Compound  Symmetry  System  Functional  Remark  Electron affinity χ [eV]  measured
zinc-blende TaC(110) surface  -  6.8 Å slab  DFT-PBEsol  -  4.18  -
MgSe (magnesium selenide)  -  (11-20) film, ~8 Å thick  PW91  -  3.54  -
Mo3S5Se  Cm  sheet, 1 layer  PBE+D3(BJ)  doubtful  4.17  -
hexagonal TiSiC2(11-20) surface  P6_3mc  6.5 Å slab  DFT-PBE  -  3.57  -
ordered Sn0.5Si0.25Ge0.25Se2  -  sheet  DFT-PBE  -  5.57  -
w-AlN(10-10) surface  -  13.6 Å slab  DFT-PBEsol  -  3.02  AlN (P63mc): electron affinity = 1.9 eV
orthorhombic Ge2Si(100) surface  Pmn2_1  7.8-Å-thick slab passivated with hydrogen  hybrid DFT (HSE06)  -  3.03  -
hexagonal InTe (indium telluride)  P-6m2  sheet, N = 3 layers  PBE+D3(BJ)  -  4.07  -
rhombohedral ordered AlP0.5As0.5(11-20) surface  R3m  9.9 Å slab  DFT (LDA)  -  4.88  -
β-Si3N4  P63/m  (0001) surface, 7.3 Å film  WC  -  3.96  Si3N4 (amorphous): electron affinity = 2.1 eV
half-Heusler ScNiSb(110) surface  -  19.2 Å slab  DFT (LDA)  -  3.69  -
brucite MgH2O2  -  sheet, N = 5 layers  PBE+D3  -  0.32  -